1. orthorhombic CaSnS2 [Imma]: DFT (PBEsol) E_f -1.31 eV per atom
2. orthorhombic TaNbMo14 [Cmmm]: MACE-MPA-0 (machine-learned potential) E_f -0.05 eV per atom
3. tetragonal Sr2Pd4ZnSi3 [P-4m2]: DFT (PBEsol) E_f -0.74 eV per atom
4. orthorhombic PtPdCdIn [Pmmm]: RPA@r2SCAN E_f -0.52 eV per atom